First-principles data

AlMe2Cl adsorbed on bare Ge(100), with buckled dimers (p(2×2)), molecular adsorbate, areal density 0.78 nm⁻² / r²SCAN+rVV10 (remark: at best metastable, as a reacted form is lower in r2SCAN+rVV10) / shortest bond length between an Al atom of the adsorbate and an Ge atom of the surface: 2.56 Å / shortest bond length between an Cl atom of the adsorbate and an Ge atom of the surface: 2.42 Å / maximum adsorption-induced Al–Cl bond length change: 0.255 Å / maximum adsorption-induced Al–C bond length change: 0.025 Å